rVV10 gives Na$_\text{i}^{0}$ in Na$_{6}$SbBi (space group P$\bar{6}$m2) (24-atom simulation cell, with respect to the elemental phases) (remark: doubtful: it includes the strain energy of another functional's geometry) a defect formation energy of 0.6 eV.
PBEsol gives a neutral Sc vacancy (site 3 of 4) in Y3Sc4InN8 (space group Pm) (32-atom cell, from the pure elements) (remark: doubtful: it includes the strain energy of another functional's geometry) a defect formation energy of 9.0 eV.
PET-OMat-S+D3(BJ) (machine-learned potential) gives Se$_\text{i}^{0}$ in WSeS (space group C2/m) (24-atom simulation cell, with respect to the elemental phases) a defect formation energy of 3.0 eV.
r2SCAN predicts that a neutral Ca self-interstitial in CaMgHf₂P₄ (calcium magnesium hafnium phosphide) (space group #123) (32-atom supercell, referenced to the pure elements) has a defect formation energy of 0.9 eV.
vdW-DF-cx predicts that Va$_\text{In}^{0}$ (next to 1 Ga and 3 Se) in ordered In$_{0.5}$Ga$_{0.5}$S$_{0.75}$Se$_{0.25}$ (space group P3m1) (32-atom simulation cell, with respect to the elemental phases) (remark: doubtful: it includes the strain energy of another functional's geometry) has a defect formation energy of 2.6 eV.
PBE predicts that Va$_\text{Al}^{0}$ (site 1 of 2) in indium gallium aluminum phosphide (In$_{2}$GaAl$_{3}$P$_{6}$) (space group Cm) (36-atom simulation cell, with respect to the elemental phases) has a defect formation energy of 4.9 eV.
PET-OMat-S (machine-learned potential) predicts that Te$_\text{Se}^{0}$ (site 4 of 4) in ordered InTe$_{0.5}$Se$_{0.5}$ (space group P1) (32-atom simulation cell, with respect to the elemental phases) (remark: doubtful: it includes the strain energy of another functional's geometry) has a defect formation energy of 0.4 eV.
PBEsol predicts that H$_\text{i}^{0}$ in strontium copper sulfide (SrCu$_{2}$S$_{2}$) (space group I4/mmm) (45-atom simulation cell, with respect to the elemental phases) has a defect formation energy of 1.5 eV.
PBEsol predicts that a neutral Sc vacancy in ScInAl2O6 (space group R3) (40-atom cell, from the pure elements) has a defect formation energy of 13.0 eV.
PBEsol gives Va$_\text{Si}^{0}$ (next to 3 Mo, 5 Si and 2 W) in tungsten molybdenum silicide (W$_{2}$MoSi$_{6}$) (space group Fmmm) (27-atom simulation cell, with respect to the elemental phases) (remark: doubtful: it includes the strain energy of another functional's geometry) a defect formation energy of 3.2 eV.
optB86b-vdW gives a neutral H interstitial in Ca3ZnCu2O6 (space group P2/m) (24-atom cell, from the pure elements) (remark: doubtful: it includes the strain energy of another functional's geometry) a defect formation energy of 0.1 eV.
PBE+D3(BJ) predicts that Va$_\text{Se}^{0}$ (site 3 of 3) in ordered WS$_{0.5}$Se$_{1.5}$ (space group P3m1) (24-atom simulation cell, with respect to the elemental phases) has a defect formation energy of 3.0 eV.
PET-OMat-S (machine-learned potential) gives a neutral Al vacancy in WAlBi (space group I4mm) (27-atom cell, from the pure elements) a defect formation energy of 1.0 eV.
r2SCAN predicts that Se$_\text{Ga}^{0}$ (next to 1 Ga and 3 Se) in ordered GaSe$_{0.5}$S$_{0.5}$ (space group P6$_{3}$mc) (biaxially strained by -1.5% in the (0001) plane, supercell of 32 atoms, pure-element chemical potentials) (remark: doubtful: it includes the strain energy of another functional's geometry) has a defect formation energy of 2.9 eV.
rev-vdW-DF2 gives Va$_\text{Mo}^{0}$ in niobium molybdenum selenide (NbMoSe$_{4}$) (space group P$\bar{6}$m2) (24-atom simulation cell, with respect to the elemental phases) a defect formation energy of 5.0 eV.
r2SCAN predicts that Va$_\text{Si}^{0}$ in ordered Sn$_{0.5}$Si$_{0.5}$O$_{2}$ (space group Cmmm) (24-atom simulation cell, with respect to the elemental phases) has a defect formation energy of 14.2 eV.
PBEsol gives Va$_\text{Nb}^{0}$ in Nb$_{2}$CSn MAX phase (space group P6$_{3}$/mmc) (32-atom simulation cell, with respect to the elemental phases) a defect formation energy of 3.0 eV.
SevenNet-l3i5 (machine-learned potential) gives a neutral Ge vacancy (site 2 of 5) in SnGe7 (space group Amm2) (32-atom cell, Sn-rich) a defect formation energy of 1.3 eV.
PBE+D3 predicts that Va$_\text{Se}^{0}$ in ordered AlTe$_{0.5}$Se$_{0.5}$ (space group R3m) (28-atom simulation cell, with respect to the elemental phases) (remark: doubtful: it includes the strain energy of another functional's geometry) has a defect formation energy of 3.6 eV.
PBE predicts that a neutral C vacancy in TaC (space group I4/mmm) (under -1.6% of biaxial strain in the (001) plane, 32-atom cell, C-rich) has a defect formation energy of 0.5 eV.
LDA gives Te$_\text{P}^{0}$ (3-fold site) in P$_{4}$Te$_{3}$ (space group R$\bar{3}$m) (in the tellurium-rich limit, using a cell of 28 atoms) (remark: doubtful: it includes the strain energy of another functional's geometry) a defect formation energy of 0.3 eV.
PBEsol predicts that P$_\text{i}^{0}$ in ordered Al$_{0.75}$Ga$_{0.25}$P (space group P$\bar{4}$3m) (32-atom simulation cell, with respect to the elemental phases) has a defect formation energy of 3.2 eV.
PBEsol gives a neutral Si-on-Mo antisite in A15 Mo3Si (space group Pm-3n) (32-atom cell, Mo-rich) a defect formation energy of 2.5 eV.
PW91 gives Va$_\text{Ti}^{0}$ in titanium tungsten nitride (TiWN) (space group P3m1) (27-atom simulation cell, with respect to the elemental phases) (remark: doubtful: it includes the strain energy of another functional's geometry) a defect formation energy of 3.1 eV.